[HISS] missing oxygen atom near the interface of o-Hf0.5Zr0.5O2(100) on a-Al2O3, mixed Al/Hf/Zr coordination (2/1/1), 0.1 Å inside a-Al2O3 from interface 2 (remark: one site in one model; a lower structure may be missing; the same calculation in HSE06 missed its lab check): thermodynamic transition level (+2/0) with respect to the valence band maximum of orthorhombic Hf0.5Zr0.5O2 = 4.95 eV
[HISS] O vacancy decorated with 2 H atoms in the interfacial region of orthorhombic Hf0.5Zr0.5O2(100) on amorphous SiO2, depth in a-SiO2 = 5.7 Å, relative to interface 1 (remark: one site in one model; a metastable level in HSE06; the passivant doesn't stay bonded at the defect; includes a wider rearrangement of the stack; the same calculation in HSE06 missed its lab check): thermodynamic transition level (+4/+3) with respect to the valence band maximum of orthorhombic Hf0.5Zr0.5O2 = 2.41 eV